Simulation summary

WSi2N4 on GaTe
functional: HSE06 with r2SCAN's spin-orbit shift
theoretical band gap of GaTe: 2.105 eV
theoretical band gap of WSi2N4: 2.730 eV

monolayer PtTeSe stacked on monolayer InSe
functional: HSE06 with r2SCAN's spin-orbit shift
theoretical band gap of InSe: 2.388 eV
theoretical band gap of PtTeSe: 1.131 eV

monolayer PdS2 stacked on monolayer HfSe2
functional: HSE06 with r2SCAN's spin-orbit shift
theoretical band gap of HfSe2: 1.132 eV
theoretical band gap of PdS2: 2.214 eV

Mo0.75W0.25Te2 on MgAl2Se4
functional: HSE06 with r2SCAN's spin-orbit shift
theoretical band gap of MgAl2Se4: 2.101 eV
theoretical band gap of Mo0.75W0.25Te2: 1.328 eV

monolayer BiI3 stacked on monolayer InSe
functional: HSE06 with r2SCAN's spin-orbit shift
theoretical band gap of InSe: 2.388 eV
theoretical band gap of BiI3: 2.164 eV

monolayer ZrSeS stacked on monolayer WSTe
functional: HSE06 with r2SCAN's spin-orbit shift
remark: unreliable, as it has next to no gap
theoretical band gap of WSTe: 1.649 eV
theoretical band gap of ZrSeS: 1.376 eV

monolayer SbI3 stacked on monolayer BiOBr
functional: HSE06 with r2SCAN's spin-orbit shift
theoretical band gap of BiOBr: 3.083 eV
theoretical band gap of SbI3: 2.416 eV

monolayer SnSe2 stacked on monolayer SnS2
functional: HSE06 with r2SCAN's spin-orbit shift
theoretical band gap of SnS2: 2.457 eV
theoretical band gap of SnSe2: 1.452 eV

monolayer antimonene stacked on monolayer ZnPS3
functional: HSE06 with r2SCAN's spin-orbit shift
theoretical band gap of ZnPS3: 3.430 eV
theoretical band gap of antimonene: 1.466 eV

monolayer HfNBr stacked on monolayer PtSe2
functional: HSE06 with r2SCAN's spin-orbit shift
theoretical band gap of PtSe2: 1.741 eV
theoretical band gap of HfNBr: 2.972 eV

WSe2 on TiNBr
functional: HSE06 with r2SCAN's spin-orbit shift
remark: unreliable, as it has next to no gap
theoretical band gap of TiNBr: 1.597 eV
theoretical band gap of WSe2: 1.720 eV

monolayer GeS stacked on monolayer InSe
functional: HSE06 with r2SCAN's spin-orbit shift
theoretical band gap of InSe: 2.388 eV
theoretical band gap of GeS: 2.380 eV